formula & symmetry & functional & remark & result \\
\hline
monoclinic TlLaP2Se6 & P21/c & r²SCAN & - & bulk modulus 25 GPa \\
monoclinic VTe2 & C2/m & r²SCAN+rVV10 & another defect is cheaper & formation energy of the most stable exchange antisite pair 2.93 eV \\